Computed values

We ran PBEsol on KHI2 (I4/mcm) ((001) in-plane biaxial strain of +3%) and found that its ε(0) is 10.0.

When AgBiF4 (I41/amd) (+0.8% biaxial strain in the (001) plane) is calculated with PBEsol (remark: without LO-TO splitting), the top zone-centre optical mode is 408 cm-1.

We ran PET-OMat-S (machine-learned potential) on CsVTe2 (C2/c) and found that its VRH shear modulus G is 4.17 GPa, its Young's modulus (Voigt–Reuss–Hill average) is 10.76 GPa, its polycrystalline Poisson's ratio ν (Hill average) is 0.290, its longitudinal wave velocity of the polycrystalline aggregate is 1.799 km/s, its shear sound speed (polycrystalline) is 0.979 km/s and its Debye temperature derived from elastic moduli is 93.63 K.

We ran LDA on γ-TeO2 (+3% [010]/[001] shear strain) (remark: doubtful: it relaxed to a cell whose proportions differ from the given one's by over 8%) and found that its strain energy per atom is 2.293 meV/atom and its τ_shear is 1.745 GPa.